First-principles data

| compound | case | theory | remark | log₁₀ of the uptake selectivity ratio, TiN(100) over Al2O3, at 150 °C |
|---|---|---|---|---|
| uncovered TiN(100) compared with amorphous Al2O3 having an OH density of 7.2 nm⁻² | initial uptake of dicarbonyl(methylcyclopentadienyl)(nitrosyl)molybdenum after the inhibitor bis(dimethylamino)dimethylsilane (100 Pa; a layer with a one-molecule gap in each cell wherever it stays), 10 Pa precursor partial pressure | transition-state theory on optB88-vdW//r2SCAN+rVV10 (no better than guessing on published processes) | r2SCAN+rVV10 missed its lab check on sticking probabilities; first steps on ideal surfaces, not a film's selectivity; one patch of a glass that a learned potential made; the slab has a lower form; this approach missed its lab check on selectivity; uptake on TiN(100) may be too high | 8.3 |